Calculations on Sc6MgSn (space group P4/mmm) with DFT-r2SCAN yield a colour CIELAB (L*) of 75, a colour CIELAB (a*) of 4, a colour CIELAB (b*) of 7 and a colour CIELAB (C*) of 8.
With DFT-r2SCAN, we obtain for Sc4Ir3Pt intermetallic (space group P4/mmm) (remark: metallic, and in good metals electrons carry most of the heat) a bulk over shear modulus of 2.46, a longitudinal sound speed of 4.76 km/s, a transverse sound speed of 2.44 km/s, a mean sound speed of 2.74 km/s, a Debye temperature of 318 K and a minimum lattice thermal conductivity of 0.82 W/(m K).
With DFT-r2SCAN, we obtain for Sr3Ca2Mg4 intermetallic (space group P-3m1) a resistivity times mean free path along worst axis of 22.4 ×10⁻¹⁶ Ω m² and a spin polarisation of current of 8 %.
Calculations on La2Bi2OS4F (space group P-4m2) with DFT-r2SCAN yield an interband ε2 (0.5 eV) of 23, an interband ε2 (0.75 eV) of 14, an interband ε2 (1 eV) of 3.3, an interband ε2 (1.25 eV) of 1.3, an interband ε2 (1.5 eV) of 0.87 and an interband ε2 (2 eV) of 2.3.
Calculations on LaZn2Ga5 intermetallic (space group Immm) with DFT-r2SCAN yield a plasma frequency of 5.50 eV, a rms Fermi velocity of 8.75 ×10⁵ m/s, a resistivity times mean free path of 15.1 ×10⁻¹⁶ Ω m², a lowest plasma frequency of 4.08 eV, a highest plasma frequency of 6.45 eV and a resistivity times mean free path along best axis of 11.0 ×10⁻¹⁶ Ω m².
Calculations on Nb2Rh2GaBi intermetallic (space group I-42d) with DFT-r2SCAN yield a mean Bader basin volume (Nb) of 15.7 Å³, a mean Bader basin volume (Rh) of 21.1 Å³, a mean Bader basin volume (Ga) of 16.6 Å³ and a mean Bader basin volume (Bi) of 24.7 Å³.
With DFT-r2SCAN, we obtain for Ni2InP (space group Pmmn) a states at the Fermi level of 0.39 per eV per atom.
Calculations on Sc4Al3Ge (space group Pmm2) with DFT-r2SCAN yield a states at the Fermi level of 0.76 per eV per atom.
With DFT-r2SCAN, we obtain for BaIn2Sn6 (space group Immm) a states at Fermi level with spin-orbit coupling of 0.43 per eV per atom.
Calculations on FeIr2Zn intermetallic (space group P4/mmm) with DFT-r2SCAN yield a sizes of spin moments (with spin-orbit coupling, Fe) of 3.39 μB, a sizes of spin moments (with spin-orbit coupling, Ir) of 0.52 μB and a net spin moment (with spin-orbit coupling) of 4.38 μB per formula unit.
With DFT-r2SCAN, we obtain for BaSc4In5 (space group P4/mmm) a plasma frequency of 3.09 eV, a rms Fermi velocity of 3.81 ×10⁵ m/s, a resistivity times mean free path of 23.0 ×10⁻¹⁶ Ω m², a lowest plasma frequency of 1.87 eV, a highest plasma frequency of 3.55 eV and a resistivity times mean free path along best axis of 16.8 ×10⁻¹⁶ Ω m².
Calculations on Mg2NiO3 (space group P-3m1) with r2SCAN+U yield an electrons per atom (filled shells, Ni 3d) of 8.2, a band centre from the valence band top (filled shells, Ni 3d) of -2.61 eV, an electrons per atom (filled shells, O 2p) of 5.4 and a band centre from the valence band top (filled shells, O 2p) of -2.72 eV.
Calculations on the yttrium nitride Y4N3 (space group Pm-3m) with DFT-r2SCAN yield an electrons per atom (filled shells, Y 4d) of 1.6, a band centre from the Fermi level (filled shells, Y 4d) of -2.86 eV, an electrons per atom (filled shells, N 2p) of 4.2 and a band centre from the Fermi level (filled shells, N 2p) of -3.41 eV.
Calculations on the rubidium copper arsenide Rb5CuAs2 (space group P6_3/mmc) with r2SCAN+rVV10 yield an electrons per atom (filled shells, As 4p) of 4.7 and a band centre from the valence band top (filled shells, As 4p) of -1.10 eV.
With DFT-r2SCAN, we obtain for LaY3Mg intermetallic (space group C2/m) an elastic constant (C11) of 56.0 GPa, an elastic constant (C12) of 25.1 GPa, an elastic constant (C13) of 24.1 GPa, an elastic constant (C22) of 62.6 GPa, an elastic constant (C23) of 29.5 GPa and an elastic constant (C33) of 56.8 GPa.
Calculations on the cesium copper hafnium fluoride Cs2Cu3HfF12 (space group R-3m) with r2SCAN+U yield a field gradient Vzz (Cs) of -0.33 ×10²¹ V/m², a field gradient's asymmetry (Cs) of 0.54, a quadrupole coupling size (Cs) of 0.027 MHz, a highest NQR line (Cs) of 0.006 MHz, a field gradient Vzz (Cu) of -22.4 ×10²¹ V/m² and a field gradient's asymmetry (Cu) of 0.05.